Computed values

With WC, we obtain for copper(I) sulfide (Cmcm, no. 63) (remark: doubtful: it relaxed to a cell whose proportions differ from the given one's by over 8%) an elastic Debye temperature of 270.1 K. Measurements on Cu2S (phase not stated) find a Debye temperature of 145 K.